SiMe3Cl adsorbed on fluorinated wurtzite ZnO(10-10), with 11.9 F per nm², adsorbed without dissociation, 0.75/nm² / ωB97M-V//r2SCAN+rVV10 (remark: not checked against measurements; the surface is metastable, as it has a lower form; at best metastable, as a reacted form is lower in r2SCAN+rVV10; a bond of the surface opens) / adsorption energy, negative when adsorption is favourable -0.73 eV
alpha-Al2O3 [R-3c], interstitial H next to interstitial H, charge +2, C1 symmetry, atom: the other of the defect's two H, with 1 O as neighbours / r2SCAN meta-GGA / H···A distance (A = nearest acceptor faced by O–H, here O) 1.7 Å / D···A distance (O–H···O, nearest acceptor faced by the bond) 2.68 Å / O-H···O angle to the nearest acceptor that the O-H bond points toward 174 degrees
aqueous [Al(C5H7O2)(H2O)4]²⁺ ion, octahedral, singlet, ligand bound by 2 carbonyl O; ligand, in any protonation state: acetylacetonate / ωB97M-V/SMD//B3LYP-D4 with no outer waters / partial charge on Al from IAO population analysis 1.52 e / intrinsic atomic orbital charge on the acetylacetonate ligand -0.40 e / average net charge per water ligand from IAO population analysis 0.22 e / intrinsic atomic orbital (IAO) charge of the most positive hydrogen 0.457 e
amorphous SiO2 with 4.1 OH per nm², reaction O-H* + Ta(NMe2)5 → O-Ta(NMe2)4* + HNMe2 (Ta(NMe2)5 = pentakis(dimethylamido)tantalum), 1.45 nm² cell, gas at 10 Pa / transition-state theory on HSE06-D3(BJ)//r2SCAN+rVV10 (remark: r2SCAN+rVV10 missed its lab check on sticking probabilities; a lower path may exist; one patch of a glass that a learned potential made; the slab has a lower form) / log₁₀ of the net reaction rate per surface site (s⁻¹) at 150 °C, side reactions ignored 4.1 / log₁₀ of the net reaction rate per surface site (s⁻¹) at 250 °C, side reactions ignored 4.1 / log₁₀ of the net reaction rate per surface site (s⁻¹) at 350 °C, side reactions ignored 4.0 / log₁₀ of the net reaction rate per surface site (s⁻¹) at 450 °C, side reactions ignored 4.0
vapor-phase AlH2(AsH3) splitting into neutral AlH2 and AsH3 fragments / CCSD(T)//ωB97X-D3(BJ) (remark: not checked against measurements) / bond cleavage energy at 0 K 0.43 eV
clean Ru(0001), tetrakis(dimethylamido)hafnium adsorbed on a full inhibitor layer of acetylacetone (enol) (bound by Hacac → C5H7O2* + ½ H2; 2.5 per nm²), 1.57 nm² supercell, gas pressure 10 Pa / transition-state theory on r2SCAN+rVV10 (remark: not checked against measurements; with estimated vibrations) / log₁₀ of the equilibrium fractional surface coverage of the undissociated molecule at 250 °C, reactions excluded -6.7
an O vacancy near the interface of HfO2/SiO2 on Si(001), 2.2 Å into the amorphous SiO2 from interface 1, the upper (001) face of Si against SiO2, at a site bonded to 2 Si / r2SCAN meta-GGA (remark: one site in one model; one charge is only metastable; not converged with the cell's size; the same calculation in HSE06 missed its lab check) / (+2/+1) charge transition level above the Si VBM -1.20 eV / (+2/0) charge transition level above the Si VBM -1.15 eV / (+1/0) charge transition level above the Si VBM -1.10 eV
Re3B [Cmcm], r2SCAN structure, axes a < c < b / r2SCAN + Boltzmann transport with a constant relaxation time (remark: this method missed its lab check on Hall coefficients for a constant mean free path; so anisotropic that a polycrystal's value can lie far from the mean) / 295 K ordinary Hall coeff. (low field, B along a, − for electrons, + for holes) -1.63 ×10⁻¹⁰ m³/C / initial slope dρ_H/dB of the ordinary Hall resistivity for B ∥ b at 295 K (negative if electron-like) -0.754 ×10⁻¹⁰ m³/C / initial slope dρ_H/dB of the ordinary Hall resistivity at 295 K for B ∥ c (negative if electron-like) -0.808 ×10⁻¹⁰ m³/C / ordinary Hall effect (OHE) coefficient averaged over orientations at 295 K (weak field, negative for electrons) -1.06 ×10⁻¹⁰ m³/C
bixbyite In2O3 [Ia-3], N on O's site, charge 0, spin 1/2, about C1 symmetry, nucleus: N with 4 In at 2.13 to 2.48 Å, part of the defect and with the most spin / HSE06 hybrid DFT / smallest-magnitude principal value of the ¹⁴N hyperfine tensor -13.1 MHz / ¹⁴N HFC principal value Aii (second largest in magnitude) -13.4 MHz / largest-magnitude principal value of the ¹⁴N hyperfine tensor 96.1 MHz / core contribution to A_iso(¹⁴N) -37.9 MHz
Si2N2O in non-crystalline form, reaction Si-N + H2 → Si-H + H-N of one molecule with one Si-N bond, a single 1.69 Å bond taken as typical, Si under attack has 1 Si–O and 3 Si–N bonds, leaving N bridges 3 Si with angles of 90° and 156° to the attacked bond / r2SCAN on r2SCAN+rVV10 geometries (remark: the same calculation in r2SCAN+rVV10 missed its lab check on reaction energies; a learned potential made the glass; the attacked bond doesn't fully break) / energy of the product minus that of the free molecule plus the empty glass 2.28 eV
Ca-doped polar orthorhombic HfO2 (Pca2₁) with Ca on 3.12% of cation sites and charge-compensating vacancies on 1.56% of O sites, (001) layer under equibiaxial strain of -1%, one Hf31CaO63 special quasi-random cell, domain-wall-free switching through Pbcm with oxygen displaced across the cation layers / r2SCAN+rVV10 (remark: not checked against measurements) / ferroelectric switching barrier 161.6 meV per formula unit / energy difference between the reversed and initial states at fixed dopant positions -0.1 meV per formula unit / ferroelectric polarization Ps along c, half of the total reversal 2P_s 66.0 μC/cm2
OH-terminated m-HfO2(-111) (terminal OH: 2.3 nm⁻², bridging OH: 2.3 nm⁻²), surface O atom (bonded to 2 Hf; accepting an H bond from N; 0.7 Å below the adsorbate-free surface's top heavy atom) beside reacted Sn(NMe2)4 (turned into C8H25N4Sn (with H from the slab, on Hf and O)), adsorption density 0.76 nm⁻² / PBEsol ΔSCF on r2SCAN+rVV10 geometries (remark: its lab check passed, but had no case like this; other products may be lower) / EB(O 1s) (adsorbate-free surface E_vac = 0, calibrated to one experimental line) 534.52 eV / ΔEB(O 1s) relative to the substrate line -0.83 eV
a-InGaZnO4 at a low density of 5.53 g/cm³, O atom (neighbours Ga at 1.83 Å (which has 4 O), Ga at 1.87 Å (3 O), Zn at 1.90 Å (4 O); 3.48 Å from the defect) at an O vacancy (charge 0; the missing O was bonded to 3 In and 1 Ga; nearest metals In at 1.5 Å, Ga at 1.8 Å, In at 2.6 Å, In at 2.7 Å and Ga at 3.2 Å), broadened by 1 eV, energy scale aligned to the experimental peak of ZnO / LAK with a full core hole on r2SCAN geometries (remark: not checked against measurements; a learned potential made the glass; includes a lasting rearrangement of the glass) / O K-edge XAS peak cross-section (1st of 3 peaks) 1.07 Mb / X-ray absorption cross-section σ at the 2nd of 3 O K-edge peaks 1.02 Mb / oxygen K-edge X-ray absorption cross section at peak 3 of 3 0.43 Mb
a-In–Ga–Zn–O with cation ratio In:Ga:Zn = 5:1:6, In atom (bonded to 6 O at 2.10 to 2.35 Å) (the lower in coupling of 2 such), sample 2, generated by quenching, no defect introduced / HSE06 on r2SCAN geometries (remark: such values missed their lab check, which had only other elements; a learned potential made the glass) / ¹¹⁵In quadrupole coupling C_Q (eQV_zz/h) 201 MHz
polar orthorhombic (Pca21) HfO2 with Bi on 6.25% of the cation sites and compensating vacancies on 1.56% of the O sites, stress-free, one quasi-random Hf30Bi2O63 cell, single domain, axis 1 the long one and 3 along the polarization as counted from fluorite / DFT-LDA (remark: not checked against measurements) / d33 -2.3 pm/V / d31 -2.0 pm/V / d32 -2.1 pm/V / d15 -2.3 pm/V / d24 7.3 pm/V / d33,f of a substrate-clamped film along the c axis -3.73 pm/V
the aqueous cleavage of the Si-Si bond of SiF2-Si on an edge of a ten-atom cage cut from silicon and capped with H, as on a (100) face (a cluster model of silicon) by water, 3 further explicit waters, in pure water, associative path / PBE0-D3(BJ)/SMD//B3LYP-D4 (remark: this method missed its lab check; the change with temperature is unreliable) / log10 k (Eyring, per bond, k in s⁻¹, 80 °C, pure water) 3.1 / log10 k (Eyring, per bond, k in s⁻¹, 160 °C, pure water) 3.4
clean Si(100)-p(2×2) surface with asymmetric dimers, C atom (bonded to O and Cr, and to Si of the surface) of intact adsorbed Cr(CO)6, adsorption density 0.85 nm⁻² / r2SCAN ΔSCF on r2SCAN+rVV10 geometries (remark: its lab check passed, but had no case like this; less sure, as electrons probably drifted into a level that the hole pulls down) / EB(C 1s) (adsorbate-free surface E_vac = 0, calibrated to one experimental line) 290.66 eV
gaseous Hf(NHSiH2NHSiH2CH3)(CH3)Cp2 / ωB97X-D3(BJ) / net dipole moment 1.65 D
gaseous VCl4⁺, cation of: vanadium tetrachloride / ωB97M-V//ωB97X-D3(BJ) / lowest-energy spin multiplicity 1
clean Ir(111), surface Ir atom (bonded to 9 Ir, and to O of the adsorbate; 0.1 Å above the adsorbate-free surface's top heavy atom) beside the adsorbed product of the step MoO2Cl* → MoO2* + Cl* (earlier: MoO2Cl2 dissociates at its bond to Cl), adsorption density 0.98 nm⁻² / r2SCAN on r2SCAN+rVV10 geometries (remark: the product may have lower forms) / Ir Bader charge (ground state) 0.16 e / Bader atomic charge q(Ir) in the core-hole final state, hole charge counted -0.01 e
gaseous arsenic trichloride (AsCl3), As atom (bonded to 3 Cl), isolated-molecule calculation / PBEsol ΔSCF on r2SCAN+rVV10 geometries (remark: its lab check passed, but lacked some of these elements) / XPS chemical shift of As 3d5/2 vs. As bonded to 3 H in AsH3(g) 2.38 eV
the gas-phase dissociative electron attachment e⁻ + GeF3 → GeF2⁻ + F / r2SCAN-D4//ωB97X-D3(BJ) (remark: not checked against measurements) / 0 K thermochemical limit for the reaction 2.19 eV
gas-phase silylation MoH2Cp2 + SiH4 → MoH(SiH3)Cp2 + H2 / transition-state theory with Eckart tunneling on PW6B95-D3(BJ)//ωB97X-D3(BJ) (remark: not checked against measurements) / log10 rate constant (cm3 molecule-1 s-1, 100 °C, high-P limit) -39.8 / log10 rate constant (cm3 molecule-1 s-1, 200 °C, high-P limit) -34.3 / log10 rate constant (cm3 molecule-1 s-1, 300 °C, high-P limit) -30.7 / log10 rate constant (cm3 molecule-1 s-1, 400 °C, high-P limit) -28.2
reaction Mo(NH2)* → Mo* + NH2* on Mo/N-terminated β-Mo2N(001) / rev-vdW-DF2 / length of the breaking Mo-N bond in the transition state 2.63 Å / magnitude of the imaginary frequency at the transition state in the rigid-slab approximation 96 1/cm / net atomic Bader charges summed over the adsorbate in the transition state -0.15 e / ΔZPE‡ (forward) -0.03 eV
a-In–Ga–Zn–O with cation ratio In:Ga:Zn = 4:2:3, O atom (bonded to 2 In and 1 Ga at 1.86 to 2.10 Å), sample 3, generated by quenching, no defect introduced / LAK on r2SCAN geometries (remark: such values missed their lab check; a learned potential made the glass) / ¹⁷O NMR quadrupolar coupling parameter C_Q 5.87 MHz
bcc Mo(110) / 7 atomic planes of Ta-terminated rock-salt TaN(111) / fcc Cu(111) junction, bottom-up layer order, 10:9:12 surface meshes in the common cell, largest strain 3.8%, in-plane misorientation of close-packed rows 0° between layers 1 and 2 and 29° between layers 2 and 3 / r2SCAN meta-GGA (remark: an idealized interface; a lower structure may exist) / lower Mo/TaN interfacial interlayer spacing 2.34 Å / minimum Mo–N separation across the lower Mo/TaN interface 3.67 Å / minimum Mo–Ta separation across the lower Mo/TaN interface 2.72 Å
Al-doped polar orthorhombic HfO2 (Pca2₁) with Al on 6.25% of cation sites and charge-compensating vacancies on 1.56% of O sites, (001) film, +1% biaxial strain, one Hf30Al2O63 SQS / r2SCAN+rVV10 / density ρ 9.992 g cm⁻³ / effective polar optical phonon frequency 286 1/cm
isolated neutral Ne–K diatomic system, lowest-energy electronic solution found, vs. two non-interacting atoms / scalar-relativistic Hartree-Fock (remark: not checked against measurements) / pair potential V(r) at r = 0.4 Å 916.6 eV / pair potential V(r) at r = 0.45 Å 694.5 eV / pair potential V(r) at r = 0.5 Å 519.3 eV / pair potential V(r) at r = 0.6 Å 290.3 eV / pair potential V(r) at r = 0.7 Å 170.7 eV / pair potential V(r) at r = 0.8 Å 107.0 eV
clean W(110), reaction HfCp(NMe2)3 → C11H22HfN3* + H* (by C-H scission; HfCp(NMe2)3 = (cyclopentadienyl)tris(dimethylamido)hafnium) at a full inhibitor layer of 1-hexyne (bound by BuCCH → C6H9* + ½ H2; 5.4 per nm²), less one molecule per cell,, supercell area of 1.48 nm² / rev-vdW-DF2//r2SCAN+rVV10 (remark: not checked against measurements; a product has no bond to the surface, and might desorb) / ΔE, separated reactants → adsorbed products 0.42 eV
a-In–Ga–Zn–O with cation ratio In:Ga:Zn = 1:3:6, Zn atom (bonded to 4 O at 1.92 to 2.03 Å), sample 2, generated by quenching, no defect introduced / r2SCAN meta-GGA (remark: such values missed their lab check; a learned potential made the glass) / ⁶⁷Zn quadrupolar coupling constant C_Q -16.5 MHz / quadrupole asymmetry parameter η 0.20
tetragonal Cu2CaGe2 [I4/mmm], r2SCAN-optimized geometry / r2SCAN+SOC / product of bulk resistivity and electron mean free path for current along a, with constant mean free path 14.7 ×10⁻¹⁶ Ω m² / resistivity–mean free path product for transport along c, constant-λ approximation 9.68 ×10⁻¹⁶ Ω m² / ratio λ/⟨σ⟩ of mean free path to direction-averaged conductivity (constant λ) 12.5 ×10⁻¹⁶ Ω m²
Σ21 (4-21)[11-2] symmetric tilt grain boundary in rock-salt ZrN / RPBE (remark: not checked against measurements) / W_sep 2.02 J/m^2